Computed values

Calculations on the (010) surface of CsK4 in C2/m (14.7 Å film) with WC yield a specific surface energy of 0.19 J/m2.